First-principles data

Within RPBE, copper at the coincidence-lattice interface between Mo(110) and the Si-terminated (111) face of cubic 3C-SiC (one solute atom per 0.84 nm², with SiC strained 2.3% and 0.2% to fit a 6:5 surface-cell match at 19.5° rotation) (remark: the same calculation in r2SCAN missed its lab check; an idealized interface, with no sites tried inside the SiC) is found to have a Rice-Wang change in the work of separation per solute atom (negative if embrittling) (solute on the Mo fracture surface) of -0.76 eV.